Calculations on the reactant complex of the gas-phase abstraction Ti(CH3CH(CH3)O)4 + CH3 → Ti(CH3CH(CH3)O)3(CH3C(CH3)O) + CH4 (2S+1 = 2) with ωB97X-D3(BJ) yield an entropy at 298 K and 1 bar relative to the separated reactants of -104.6 J/(mol K), a total Hirshfeld charge on the first reactant's atoms of -0.01 e and a net spin population on the first reactant's atoms of 0.04.
Calculations on an In atom (bonded to 5 O; 3.16 Å from the defect) at interstitial H (charge -1; as a hydroxyl; nearest metals Zn at 2.3 Å, Zn at 2.4 Å, Zn at 2.5 Å, In at 2.9 Å and Zn at 2.9 Å) in amorphous In-Ga-Zn oxide (In:Ga:Zn = 5:1:6) with LAK on r2SCAN geometries (remark: such values missed their lab check, which had only other elements; a learned potential made the glass; it may ionize in a larger cell; metals trap two of the electrons, and in HSE06 such forms are almost never as stable as charge +1; includes a lasting rearrangement of the glass) yield a quadrupole coupling C_Q of ¹¹⁵In of 244 MHz.